DFT results

* HfHg (space group P21/m), (001) surface: DFT (r2SCAN) surface energy per unit area 0.44 J/m^2
* Fe5Co4Ge (100) surface (space group No. 65): DFT (r2SCAN) surface energy per unit area 2.38 J/m^2
* Ca2LaYGa2O8 (211) surface (space group No. 26): DFT (r2SCAN) (remark: may be polar) surface energy per unit area 1.38 J/m^2
* MnPtAu (015) surface (space group No. 44): DFT (r2SCAN) surface energy per unit area 1.39 J/m^2
* LiAgVO3(OH) (space group No. 4), (001) surface plane: r²SCAN+rVV10 surface energy per unit area 0.34 J/m^2
* Sr3LuScO6 (111) surface (space group No. 63): DFT (r2SCAN) surface energy per unit area 0.80 J/m^2
* Hf3Pt3GaSn2 (031) surface (space group No. 44): DFT (r2SCAN) surface energy per unit area 1.70 J/m^2
* KBiO3 (210) surface (space group No. 227): DFT (r2SCAN) (remark: may be polar) surface energy per unit area 0.73 J/m^2
* As2SeS2 (201) surface (space group No. 12): r²SCAN+rVV10 surface energy per unit area 0.20 J/m^2
* TiCuGaGe (space group Pmmm), (010) surface: DFT (r2SCAN) surface energy per unit area 1.29 J/m^2
* Cs4Ta3VN8 (space group P-4), (201) surface: DFT (r2SCAN) (remark: may be polar) surface energy per unit area 1.41 J/m^2
* Hf2In2C (0001) surface (space group No. 166): DFT (r2SCAN) surface energy per unit area 0.75 J/m^2
* Ba3GeI2 (space group C2/m), (021) surface: DFT (r2SCAN) surface energy per unit area 0.33 J/m^2
* BaLa2O4 (100) surface (space group No. 227): DFT (r2SCAN) (remark: may be polar) surface energy per unit area 1.04 J/m^2
* Ba2TiO3(TeO3) (space group No. 146), (10-14) surface plane: DFT (r2SCAN) surface energy per unit area 0.51 J/m^2
* La5Sn3C (10-11) surface (space group No. 193): DFT (r2SCAN) surface energy per unit area 0.83 J/m^2
* Ti2Ru4SnGe (101) surface (space group No. 141): r²SCAN+rVV10 surface energy per unit area 2.85 J/m^2
* Na5In2Ga3O10 (151) surface (space group No. 12): DFT (r2SCAN) surface energy per unit area 0.72 J/m^2
* Ba3SrC6 (001) surface (space group No. 2): r²SCAN+rVV10 surface energy per unit area 0.76 J/m^2
* pyrochlore Nd2Zr2O7 (110) surface: DFT (r2SCAN) surface energy per unit area 1.41 J/m^2
* Sr2As7I (space group P213), (111) surface: DFT (r2SCAN) surface energy per unit area 0.32 J/m^2
* Gd3TaO4N2 (100) surface (space group No. 36): DFT (r2SCAN) surface energy per unit area 1.07 J/m^2
* La7Nb (100) surface (space group No. 225): DFT (LDA) surface energy per unit area 0.81 J/m^2
* CuAu2TaTe4 (space group P-42m), (100) surface: r²SCAN+rVV10 surface energy per unit area 0.47 J/m^2